DFT results

At the r²SCAN+D3(BJ)-ATM level, LiSnS2 (10-10) (R-3m, #166) (film 5.4 angstroms in thickness) (remark: doubtful) shows a work function of 4.87 eV.

According to r²SCAN+SOC, ZrPdSi (10-10) (P-62m, #189) (film 5.7 angstroms in thickness) has a work function of 3.32 eV.